{"compound": "SnCd3STe3", "space_group": "P3m1", "system": "+1.6% biaxial strain in the (11-20) plane", "method": "DFT-PBEsol", "energy relative to the unstrained cell [meV/atom]": 2.163, "mean in-plane stress, positive in tension [GPa]": 0.749}
{"compound": "Pd2Ni3In2", "space_group": "No. 12", "system": "shear strain of +1.5% between the [100] and [010] directions", "method": "CHGNet 0.3.0 (machine-learned potential)", "energy relative to the unstrained cell [meV/atom]": 0.425, "shear stress [GPa]": 0.571}
{"compound": "W2Ta3Ni", "space_group": "No. 123", "system": "shear strain of +6.75% between the [001] and [100] directions", "method": "EAM (force field)", "energy relative to the unstrained cell [meV/atom]": 24.34, "shear stress [GPa]": 7.121}
{"compound": "SnGe11", "space_group": "C222", "system": "-0.5% biaxial strain in the (010) plane", "method": "PET-OMat-S (machine-learned potential)", "energy relative to the unstrained cell [meV/atom]": 0.396, "mean in-plane stress, positive in tension [GPa]": -0.495}
{"compound": "CuGaSi2O6", "space_group": "R3", "system": "-2% biaxial strain in the (0001) plane", "method": "DFT-r2SCAN", "energy relative to the unstrained cell [meV/atom]": 12.71, "mean in-plane stress, positive in tension [GPa]": -11.23}
{"compound": "Mg2TiSiN4", "space_group": "No. 31", "system": "(001) plane strained biaxially by +1.5%, remaining dimensions unchanged", "method": "DFT-PBEsol", "energy relative to the unstrained cell [meV/atom]": 5.941, "mean in-plane stress, positive in tension [GPa]": 5.565}
{"compound": "GeSiCSn", "space_group": "No. 24", "system": "+2% strain along the [010] axis, no transverse cell relaxation", "method": "PET-MAD-S 1.6 (machine-learned potential)", "energy relative to the unstrained cell [meV/atom]": 4.189, "uniaxial stress, positive in tension [GPa]": 3.641}
{"compound": "In4Al3Sb7", "space_group": "No. 160", "system": "(0001) plane strained biaxially by +1.5%", "method": "MACE-MPA-0 (machine-learned potential)", "energy relative to the unstrained cell [meV/atom]": 4.016, "mean in-plane stress, positive in tension [GPa]": 1.257}
{"compound": "Ca2Ir3As4", "space_group": "No. 99", "system": "+1.5% uniaxial strain parallel to [001]", "method": "DFT-r2SCAN", "energy relative to the unstrained cell [meV/atom]": 1.435, "uniaxial stress, positive in tension [GPa]": 1.560}
{"compound": "HfTiV2N4", "space_group": "No. 25", "system": "-0.8% uniaxial strain parallel to [001]", "method": "GFN1-xTB (tight binding)", "energy relative to the unstrained cell [meV/atom]": 0.139, "uniaxial stress, positive in tension [GPa]": -1.938}
{"compound": "Cd4Pd2GaAl", "space_group": "No. 187", "system": "(0001) plane strained biaxially by +1.2%", "method": "SevenNet-l3i5 (machine-learned potential)", "energy relative to the unstrained cell [meV/atom]": 2.495, "mean in-plane stress, positive in tension [GPa]": 1.738}
{"compound": "C24H16F4I2N2", "space_group": "No. 2", "system": "+2.4% strain along the [010] axis, no transverse cell relaxation", "method": "rVV10", "energy relative to the unstrained cell [meV/atom]": 0.310, "uniaxial stress, positive in tension [GPa]": 0.353}
{"compound": "CsSbTe2", "space_group": "No. 160", "system": "shear strain of +3.6% between the [0001] and [11-20] directions", "method": "DFT-r2SCAN", "energy relative to the unstrained cell [meV/atom]": 2.676, "shear stress [GPa]": 0.587}
{"compound": "TaMo15", "space_group": "No. 221", "system": "(001) plane strained biaxially by +1.5%, remaining dimensions unchanged", "method": "HSE12", "remark": "doubtful", "energy relative to the unstrained cell [meV/atom]": 14.36}
{"compound": "In2Al2P3Sb", "space_group": "No. 160", "system": "(11-20) plane strained biaxially by -3%", "method": "MACE-MPA-0 (machine-learned potential)", "energy relative to the unstrained cell [meV/atom]": 17.22, "mean in-plane stress, positive in tension [GPa]": -3.661}
{"compound": "WRu8", "space_group": "No. 139", "system": "shear strain of +3% between the [001] and [110] directions", "method": "GFN1-xTB (tight binding)", "energy relative to the unstrained cell [meV/atom]": 7.440, "shear stress [GPa]": 5.451}
{"compound": "SrTlO6I", "space_group": "No. 149", "system": "-3% strain along the [1-100] axis, no transverse cell relaxation", "method": "SOGGA11", "energy relative to the unstrained cell [meV/atom]": 7.987, "uniaxial stress, positive in tension [GPa]": -4.415}
{"compound": "AuCu2Li", "space_group": "No. 119", "system": "(110) plane strained biaxially by +2.4%, remaining dimensions unchanged", "method": "PET-OMAD-S (machine-learned potential)", "energy relative to the unstrained cell [meV/atom]": 10.66, "mean in-plane stress, positive in tension [GPa]": 5.268}
{"compound": "Zn4SeTe2S", "space_group": "Cm", "system": "+1.6% uniaxial strain along [001]", "method": "MACE-MPA-0 (machine-learned potential)", "energy relative to the unstrained cell [meV/atom]": 1.208, "uniaxial stress, positive in tension [GPa]": 0.962}
{"compound": "Mn3CoNi4", "space_group": "No. 123", "system": "(001) plane strained biaxially by +3%, remaining dimensions unchanged", "method": "MEAM (force field)", "energy relative to the unstrained cell [meV/atom]": 21.85, "mean in-plane stress, positive in tension [GPa]": 9.407}
{"compound": "VPd7", "space_group": "No. 139", "system": "(110) plane strained biaxially by +1%", "method": "PET-MAD-S 1.6 (machine-learned potential)", "energy relative to the unstrained cell [meV/atom]": 2.718, "mean in-plane stress, positive in tension [GPa]": 2.947}
{"compound": "Rb2MgMnF6", "space_group": "P4/mmm", "system": "+1% biaxial strain in the (001) plane", "method": "MACE-MPA-0 (machine-learned potential)", "remark": "not the ground state", "energy relative to the unstrained cell [meV/atom]": 1.065, "mean in-plane stress, positive in tension [GPa]": 1.099}
{"compound": "bismuth diselenide", "space_group": "No. 12", "system": "(001) plane strained biaxially by +1.5%, remaining dimensions unchanged", "method": "PET-MAD-S 1.6+D3(BJ) (machine-learned potential)", "energy relative to the unstrained cell [meV/atom]": 3.735, "mean in-plane stress, positive in tension [GPa]": 1.384}
{"compound": "ZrMnGe", "space_group": "I4/mmm", "system": "+1.5% uniaxial strain along [001]", "method": "DFT (LDA)", "remark": "doubtful", "energy relative to the unstrained cell [meV/atom]": 1.993, "uniaxial stress, positive in tension [GPa]": 2.077}